Simulation summary

* Si2N2O (Cmc21), vacancy of O, charge +1, spin 1/2, about Cs symmetry, nucleus: Si with 1 O at 1.62 Å and 3 N at 1.71 to 1.75 Å, 3.0 Å from the atom with the most spin, mean of 2 alike: hybrid DFT (HSE06) (remark: this charge is never the stable one) local spin population from Voronoi analysis 0.004 electrons, s contribution to the site's PAW-sphere spin magnetisation 0.001 electrons, p contribution to the site's PAW-sphere spin magnetisation 0.002 electrons, d-projected spin magnetization within the atom's PAW sphere 0.001 electrons
* diamond cubic Si, arsenic–platinum defect pair (As_Si–Pt_Si), charge 0, spin 1/2, about Cs symmetry, nucleus: Si with 4 Si at 2.35 to 2.36 Å, 3.85 Å from the atom with the most spin, mean of 2 alike: PBEsol on HSE06 geometries local spin population from Voronoi analysis 0.037 electrons
* beta-CSi, boron dopant on a carbon site, 3C polytype, charge 0, spin 1/2, about C1 symmetry, nucleus: C with 4 Si at 1.89 to 1.91 Å, 3.04 Å from the atom with the most spin: r2SCAN on HSE06 geometries local spin population from Voronoi analysis 0.065 electrons
* HfO2 (Pca2_1), silicon dopant on a hafnium site, charge +1, spin 1/2, about C1 symmetry, nucleus: Hf with 7 O at 2.04 to 2.32 Å, 3.54 Å from the atom with the most spin: PBEsol on HSE06 geometries (remark: the electron may be partly the host's own) local spin population from Voronoi analysis -0.001 electrons
* GaInO4Zn (P2/m), rhodium dopant on a gallium site, Ga and Zn ordered in rows, charge +1, spin 1/2, about Cs symmetry, nucleus: Ga with 4 O at 1.88 to 1.91 Å, 3.15 Å from the atom with the most spin: r2SCAN on HSE06 geometries local spin population from Voronoi analysis -0.002 electrons
* alpha-quartz O2Si (P3_221), gold at an interstitial site, charge 0, spin 1/2, about C1 symmetry, nucleus: Au with 4 O at 2.33 to 2.65 Å and 1 Si at 2.42 Å, part of the defect and with the most spin: PBEsol on HSE06 geometries (remark: this charge is never the stable one) local spin population from Voronoi analysis 0.405 electrons
* beta-Si3N4 (P63/m), Ti on Si's site, charge -1, spin 1/2, about Cs symmetry, nucleus: Si with 4 N at 1.67 to 1.74 Å, 3.13 Å from the atom with the most spin: PBEsol on HSE06 geometries local spin population from Voronoi analysis 0.004 electrons
* wurtzite OZn (P6_3mc), tin–vacancy defect pair (Sn_Zn–V_Zn), charge +2, spin 1, about Cs symmetry, nucleus: Sn with 5 O at 1.93 to 2.33 Å, part of the defect, 4.42 Å from the atom with the most spin: PBEsol on HSE06 geometries local spin population from Voronoi analysis -0.001 electrons
* zinc-blende GeSi, boron–vacancy defect pair (B_Ge–V_Si), an ordered alloy, charge -1, spin 1, about C3v symmetry, nucleus: Ge with 4 Si at 2.40 to 2.42 Å, 4.09 Å from the atom with the most spin, mean of 6 alike: hybrid DFT (HSE06) (remark: the ground state is unsure) local spin population from Voronoi analysis 0.032 electrons, s contribution to the site's PAW-sphere spin magnetisation 0.003 electrons, p contribution to the site's PAW-sphere spin magnetisation 0.017 electrons, d-projected spin magnetization within the atom's PAW sphere 0.001 electrons
* zinc-blende InP (F-43m), interstitial P, charge 0, spin 1/2, about Cs symmetry, nucleus: In with 4 P at 2.52 to 2.57 Å, 4.12 Å from the atom with the most spin: r2SCAN on HSE06 geometries local spin population from Voronoi analysis 0.005 electrons